First-principles data

| Compound | Case | Method | d_NN(Sn–O) at q = 0 [Å] | off-centre displacement of the Sn atom at charge 0 [Å] | d_NN(Sn–O) at q = -2 [Å] | off-centre displacement of the Sn atom at charge -2 [Å] |
|---|---|---|---|---|---|---|
| t-hafnium(IV) oxide | Sn substituting for Hf | DD-RSH-CAM | 1.99 | 0.03 | 2.36 | 0.00 |